Simulation summary

| compound | symmetry | functional | plasma frequency [eV] | rms Fermi velocity [×10⁵ m/s] | resistivity times mean free path [×10⁻¹⁶ Ω m²] | lowest plasma frequency [eV] | highest plasma frequency [eV] | resistivity times mean free path along best axis [×10⁻¹⁶ Ω m²] |
|---|---|---|---|---|---|---|---|---|
| NiSrSi | Pnma, No. 62 | DFT (r2SCAN) | 2.37 | 2.97 | 27.6 | 1.62 | 2.90 | 20.7 |